Simulation summary

compound; space group; method; lattice constant a [Å]; cell length b [Å]; cell length c [Å]
Cd₅ZnS₃Te₃; Cm; DFT (r2SCAN); 16.16; 4.352; 10.19